Simulation summary

| Compound | Space group | Case | Functional | Remark | Result |
|---|---|---|---|---|---|
| tetragonal Fe-Ir-Pt compound FeIr2Pt | No. 119 | - | r²SCAN | - | V_zz(Pt) 4.25 ×10²¹ V/m²; EFG asymmetry (Pt) 0.00 |
| tetragonal calcium platinum gold silicide Ca2Pt3AuSi4 | No. 115 | - | r²SCAN | - | Au quadrupolar coupling magnitude 58.1 MHz; maximum gold nuclear quadrupole resonance (NQR) frequency 29.1 MHz |
| AuPb2/Ge(111) | - | - | r²SCAN | - | interfacial energy 0.54 J/m2 |
| monoclinic palladium telluride Pd3Te4 | No. 12 | - | r²SCAN | - | energy of the lowest plasmon mode 17.33 eV |
| V3Rh3Ir2 | Immm | - | r²SCAN with spin–orbit coupling | - | magnetic anisotropy constant K 0.60 MJ/m³; magnetocrystalline anisotropy (MCA) 0.41 meV per magnetic atom; μ₀H_a 7.5 T; magnetic hardness parameter κ 4.33; theoretical maximum energy product 8 kJ/m³ |
| SrB2C2 | I4/mcm | - | HSE06 with spin–orbit coupling | - | σ_aa/τ at zero doping and T = 600 K 0.0032 ×10¹⁸ per Ω m s; σ_aa/τ at zero doping and T = 900 K 0.094 ×10¹⁸ per Ω m s; undoped electrical conductivity over relaxation time along the c axis at 600 K 0.0016 ×10¹⁸ per Ω m s; undoped electrical conductivity over relaxation time along the c axis at 900 K 0.048 ×10¹⁸ per Ω m s |
| cubic Laves phase YbIr2 | - | - | r²SCAN | - | average Bader volume per Yb atom 14.1 Å^3; average Bader volume per Ir atom 19.3 Å^3 |
| orthorhombic Sc-Zr compound ScZr5 | No. 38 | - | r²SCAN | - | electron population outside the atomic regions per formula unit 0.03 |
| orthorhombic rubidium uranium sulfide Rb4U3S10 | No. 65 | - | r²SCAN+rVV10 | - | formation energy per atom -1.57 eV/atom |
| a-B0.56La0.26Si0.18O1.59 | - | - | r²SCAN+U with HSE06's shift | a learned potential made the glass | computed Tauc gap 6.628 eV; refractive index at a wavelength of 633 nm 1.690 |
| Ca2Au2In | P4/mbm | 197Au Mössbauer spectrum | r²SCAN | - | gold quadrupole splitting Δ 2.67 mm/s; V_zz(Au) 24.8 ×10²¹ V/m²; EFG asymmetry (Au) 0.30 |
| SiGe (25% Ge)/SiGe (46.875% Ge) interface, pseudomorphic on Si0.75Ge0.25(001) | - | - | HSE06 with spin–orbit coupling | the electron barrier from the first layer into the second missed its lab check | conduction band discontinuity ΔE_c (positive if higher in Si0.53125Ge0.46875) 0.095 eV |
| vacancy-ordered double perovskite Cs2PdI6 | - | holes | HSE06 with spin–orbit coupling | - | Seebeck coefficient at 600 K and a carrier concentration of 1e+18 cm⁻³ -159 μV/K; Seebeck coefficient at 600 K and a carrier concentration of 1e+19 cm⁻³ 351 μV/K; Seebeck coefficient at 600 K and a carrier concentration of 1e+20 cm⁻³ 321 μV/K; Seebeck coefficient at 600 K and a carrier concentration of 1e+21 cm⁻³ 150 μV/K |
| β-gallia | No. 12 | lead on the gallium site, site multiplicity 4, Wyckoff letter i, coordinates 0.34, 0, 0.19 | r²SCAN with HSE06 band edges | - | (+/0) thermodynamic transition level above the valence band edge 3.33 eV; (+/0) thermodynamic transition level below the conduction band edge 0.85 eV |
| rhombohedral strontium bismuth oxide Sr4BiO6 | No. 167 | - | r²SCAN | - | net magnetization 0.00 Bohr magnetons per atom |
| F-43m CuI(110)/P3_221 SiO2(01-11) interface | - | - | r²SCAN+rVV10 | - | work of separation per unit area 0.14 J/m2; d_min (film–substrate) 3.36 Å; interfacial dipole energy 0.01 eV |
| monolayer PbI2 on PdBi2 | - | - | r²SCAN+rVV10 with HSE06 band edges | this method failed a lab check: a barrier's change between two contacts, against spectra | Schottky barrier to the conduction band -0.424 eV |
| trigonal bismuth tin telluride Bi4SnTe7 | No. 164 | electron transport | r²SCAN with spin–orbit coupling | The undoped crystal's own electrons and holes change the coefficient by 10 μV/K or more up to 10¹⁹ per cm³ at 300 K, up to 10²⁰ at 600 K and up to 10²⁰ at 900 K, and the second set's often at heavier doping and lower temperature too. Those values, of which some even have their sign reversed, hang on the gap, and on giving electrons and holes the same relaxation time. r2SCAN usually makes a gap too narrow. HSE06 gives these bands a gap of 0.06 eV | Seebeck coefficient at 600 K and a carrier concentration of 1e+18 cm⁻³ 9 μV/K; Seebeck coefficient at 600 K and a carrier concentration of 1e+19 cm⁻³ -12 μV/K |
| Ba3MnNb2O9 | P-3m1 | - | r²SCAN with spin–orbit coupling | - | manganese orbital moment m_orb for S ∥ a 0.003 Bohr magnetons; orbital moment μ_L of Mn for spins parallel to [−0.10 −0.20 1] 0.003 Bohr magnetons |
| triclinic Sr2Sc2(B2O5)(BO3)2 | No. 2 | magnesium on the scandium site, growth conditions giving the lowest defect formation energy | r²SCAN with HSE06 band edges | further charges may be stable | defect formation energy at mid-gap -0.28 eV |
| monoclinic ScVO2(SeO3)2 | No. 14 | scandium interstitial, growth conditions giving the lowest defect formation energy | r²SCAN with HSE06 band edges | further charges may be stable | formation energy in the +2 charge state with the Fermi level at the valence band maximum -0.28 eV |
| orthorhombic BaCeAuTeSe2 | No. 63 | gold-197 Mössbauer spectra | r²SCAN+rVV10 | - | gold quadrupole splitting Δ 0.68 mm/s; V_zz(Au) 5.67 ×10²¹ V/m²; EFG asymmetry (Au) 0.89 |
| monoclinic strontium silver ruthenium oxide Sr2Ag3RuO6 | No. 12 | - | r²SCAN with spin–orbit coupling | - | orbital moment μ_L of Ru for spins parallel to [1 0 0.04] -0.014 Bohr magnetons; orbital moment μ_L of Ru for b-axis magnetisation -0.014 Bohr magnetons |
| hexagonal Ba5Os3O15Cl | No. 185 | - | r²SCAN | - | V_zz(Os) 63.9 ×10²¹ V/m²; EFG asymmetry (Os) 0.02; Os quadrupolar coupling magnitude 1328 MHz; maximum osmium nuclear quadrupole resonance (NQR) frequency 664 MHz |